- amorphous In-Ga-Zn-O (In:Ga:Zn = 1:2:1), O atom (bonded to 1 In and 2 Ga; 3.52 Å from the defect) at an O vacancy (charge 0; the missing O was bonded to 1 In, 1 Ga and 1 Zn; nearest metals Ga at 1.6 Å, Zn at 1.8 Å, In at 2.0 Å, Zn at 3.4 Å and Ga at 3.5 Å): r²SCAN (remark: such values missed their lab check; a learned potential made the glass) ¹⁷O quadrupole coupling C_Q (eQV_zz/h) 5.22 MHz, ηQ 0.75
- monoclinic HfZrO4 [Pc], oxygen divacancy, polar orthorhombic phase, Hf and Zr in alternate (001) planes, charge +1, spin 1/2, on the O site with 1 Hf and 2 Zr at a mean 2.11 Å and the O site with 2 Hf and 2 Zr at a mean 2.19 Å, about C1 symmetry, nucleus: Hf with 6 O at 2.03 to 2.24 Å, 3.91 Å from the atom with the most spin: r2SCAN on HSE06 geometries (remark: the isotropic part lacks core polarization) Hf-177 isotropic HFCC 88.4 MHz, ¹⁷⁷Hf dipolar HFC A_dip (A∥ = A_iso + 2A_dip) 7.07 MHz
- corundum (Al2O3), Ca substitutional on Al: r2SCAN with HSE06 band edges (remark: a further charge may be stable; this method missed its lab check) q_max (stable charge states) 0.00 e, lower end of the stable charge-state range -1 e
- rhombohedral Li3Ga2 [R-3m], r2SCAN-optimized geometry: r2SCAN with spin–orbit coupling + Boltzmann transport with a constant mean free path (remark: the same calculation in r2SCAN missed its lab check) weak-field ordinary Hall coefficient at 295 K with the magnetic field along the a axis 2.02 ×10⁻¹⁰ m³/C, low-field ordinary Hall coeff. (295 K, B ∥ c, n-type negative) 5.54 ×10⁻¹⁰ m³/C, orientationally averaged weak-field ordinary Hall coefficient at 295 K 3.19 ×10⁻¹⁰ m³/C